Computed values

According to GGA-PBEsol, a single palladium atom on the (111) face of copper (remark: the same calculation in r2SCAN+rVV10 missed its lab check on barriers) has a hopping diffusion barrier E$_{hop}$ along the lowest-barrier direction of 0.044 eV. At the r2SCAN+rVV10 level, an isolated Cu adatom on W(110) with 25% Ni in the top layer (remark: not checked against measurements; the added element's arrangement is assumed) shows a hopping diffusion barrier E$_{hop}$ along the lowest-barrier direction of 0.561 eV. According to r2SCAN+rVV10, one Ru atom adsorbed on the Mo(110) slab with an applied equibiaxial tensile strain of 3% (remark: not checked against measurements) has a hopping diffusion barrier E$_{hop}$ along the lowest-barrier direction of 0.696 eV. According to r2SCAN+rVV10, Cu adatom on Cu(1 ML)/Ru(0001), pseudomorphic (remark: not checked against measurements; the added element's arrangement is assumed) has a hopping diffusion barrier E$_{hop}$ along the lowest-barrier direction of 0.085 eV.